DFT results

- CHCHC* → CHC* + CH* step on a mixed Ru/Si-terminated CsCl-type RuSi(110) slab carrying 14.4 extra Si atoms per nm², 0.97 nm² of surface per periodic cell: rev-vdW-DF2 (remark: the barrier may be far too high, as the path may not begin at the reactant's lowest pose; the surface itself rearranges) r‡(C–C), breaking bond 2.23 angstrom, magnitude of the imaginary vibrational wavenumber at the saddle point, slab kept rigid 539 cm⁻¹, net Bader charge on the adsorbate in the activated complex -3.94 e, change in forward activation energy on including zero-point energy -0.09 eV
- the reaction CH3C* → CH3* + C* on Al/Ru-terminated RuAl(110): rev-vdW-DF2 r‡(C–C), breaking bond 2.14 angstrom, magnitude of the imaginary vibrational wavenumber at the saddle point, slab kept rigid 347 cm⁻¹, net Bader charge on the adsorbate in the activated complex -0.83 e, change in forward activation energy on including zero-point energy -0.07 eV
- dissociation of adsorbed CH2CCHC into adsorbed CH2C and CHC on the Al-terminated Ni2Al3(10-11) surface: rev-vdW-DF2 r‡(C–C), breaking bond 2.16 angstrom, magnitude of the imaginary vibrational wavenumber at the saddle point, slab kept rigid 251 cm⁻¹, net Bader charge on the adsorbate in the activated complex -4.40 e, change in forward activation energy on including zero-point energy -0.09 eV
- the reaction CHCCCHCO* → CHCCCH* + CO* on Rh(100): rev-vdW-DF2 r‡(C–C), breaking bond 1.71 angstrom, magnitude of the imaginary vibrational wavenumber at the saddle point, slab kept rigid 389 cm⁻¹, net Bader charge on the adsorbate in the activated complex -0.60 e, change in forward activation energy on including zero-point energy -0.05 eV
- the reaction CCCHCHCC* → CHCHCC* + C2* on Si/Ti-terminated Ti5Si3(0001): rev-vdW-DF2 (remark: the program warned about an electronic state) r‡(C–C), breaking bond 1.92 angstrom, magnitude of the imaginary vibrational wavenumber at the saddle point, slab kept rigid 246 cm⁻¹, net Bader charge on the adsorbate in the activated complex -4.25 e, change in forward activation energy on including zero-point energy -0.06 eV
- the reaction CHCHCHCC* → C2H2* + CHCC* on Hf/N-terminated HfN(100): rev-vdW-DF2 r‡(C–C), breaking bond 2.08 angstrom, magnitude of the imaginary vibrational wavenumber at the saddle point, slab kept rigid 280 cm⁻¹, net Bader charge on the adsorbate in the activated complex -2.48 e, change in forward activation energy on including zero-point energy -0.10 eV